First-principles data

(100) face of Si0.5Ge0.5 with a dimer reconstruction of 2×1 periodicity and one chemisorbed chlorine per dimer atom, recoil ejection of GeCl from the surface, kick along the outward normal to the group GeCl as a whole, which has 2 Ge-Ge and 1 Ge-Si bonds to the surface and whose Ge lies 2.05 Å below the highest atom, 1.22 nm² cell at 0 K, one trajectory after a recoil of 7.011 eV
functional: r2SCAN molecular dynamics
perpendicular kinetic energy E⊥ of GeCl at 171.98 fs: 0.77 eV
perpendicular kinetic energy E⊥ of GeCl at 215.7 fs: 0.56 eV